Mn$_{5}$GeSi$_{2}$ (Amm2) was studied in PBE, where its ΔH$_{f}$ equals -0.2 eV/atom.
InI (Cmcm) was studied in PBE, where its ΔH$_{f}$ equals -0.6 eV/atom. As measured, InI (Cmcm) has a formation enthalpy of -116.3 kJ/mol (298 K).
Within PET-OMat-S (machine-learned potential), Zr$_{3}$CN (R3c) is found to have a ΔH$_{f}$ of -1.1 eV/atom.
ordered GaTe$_{0.25}$Se$_{0.75}$ (P3m1) was studied in PET-OMAD-S+D3(BJ) (machine-learned potential), where its ΔH$_{f}$ equals -0.4 eV/atom.
Within PBEsol, ordered Mg$_{0.75}$Zn$_{0.25}$O (R$\bar{3}$m) is found to have a ΔH$_{f}$ of -2.5 eV/atom.
Within r2SCAN, TaWO$_{4}$ (Cmmm) (remark: doubtful: it includes the strain energy of another functional's geometry) is found to have a ΔH$_{f}$ of -2.4 eV/atom.
Pd2MnPt3Ni2 (Cmmm) was studied in PBEsol, where its ΔH$_{f}$ equals -0.1 eV/atom.
Within LDA, GaAlAs2 (P3m1) (P3m1 order with 17% unlike pairs) (remark: doubtful: it includes the strain energy of another functional's geometry) is found to have a ΔH$_{f}$ of -0.4 eV/atom.